{"compound": "strontium magnesium antimonide SrMgSb", "space_group": "I4/mmm, #139", "system": "with the lattice vectors of CaMgSb", "method": "BEEF-vdW", "calculated bandgap [eV]": 0.00}
{"compound": "BiCrCl6", "space_group": "C2", "system": "on the lattice of BiCrBr6", "method": "LDA", "largest local spin magnetic moment μ_spin [Bohr magnetons]": 2.812}
{"compound": "NbWGe2Si2", "space_group": "C2/m", "method": "r2SCAN", "volume [Å³/atom]": 14.8}
{"compound": "Pb5SO8", "space_group": "P21/c", "system": "-2% biaxial strain in the (001) plane", "method": "GW (G0W0@PBE)", "calculated minimum direct band gap [eV]": 3.106}
{"compound": "Pb6Zn4Se4TeS5", "space_group": "Pm, #6", "system": "with the lattice vectors of Pb6Sn4Se4TeS5", "method": "PBEsol", "electron band mass [m_e]": 0.26}
{"compound": "silver hydride AgH", "space_group": "P63mc, #186", "method": "WC", "calculated minimum direct band gap [eV]": 1.995}
{"compound": "Hf3ZrO2Te2", "space_group": "P3m1, #156", "method": "PBEsol", "remark": "without LO-TO splitting", "highest-frequency Γ mode without LO–TO splitting [cm⁻¹]": 342}
{"compound": "Cr3Al4 intermetallic", "space_group": "I4/mmm, #139", "system": "-2.4% (001) biaxial strain", "method": "SCAN+rVV10", "average DOS within approximately ±0.2 eV of the Fermi level [states/eV per atom]": 0.323, "spin polarization near E_F [%]": -15.86, "largest local spin magnetic moment μ_spin [Bohr magnetons]": 2.232}